When CsCl-type GdAg in Pm-3m is calculated with r2SCAN meta-GGA, the electrons per atom (filled shells, Gd 5d) is 2.2, the band centre from the Fermi level (filled shells, Gd 5d) is -1.90 eV, the electrons per atom (filled shells, Gd 4f) is 7.0, the band centre from the Fermi level (filled shells, Gd 4f) is -5.90 eV, the electrons per atom (filled shells, Ag 4d) is 9.7 and the band centre from the Fermi level (filled shells, Ag 4d) is -5.14 eV.
When Ni5RhPt4 in No. 123 is calculated with r2SCAN meta-GGA, the elastic constant (C11) is 388 GPa, the elastic constant (C12) is 141 GPa, the elastic constant (C13) is 189 GPa, the elastic constant (C33) is 301 GPa, the elastic constant (C44) is 137 GPa and the elastic constant (C66) is 81.7 GPa.